| Crystal | Case | Method | Remark | O–N bond length [Å] | Height above the topmost non-hydrogen atom of the adsorbate-free surface [Å] |
|---|---|---|---|---|---|
| bare Rh(111) | O atom (bonded to N) of intact adsorbed Co(CO)3(NO), coverage 1.01 per nm² | r2SCAN+rVV10 | at best metastable, as a reacted form is lower | 1.14 | 5.0 |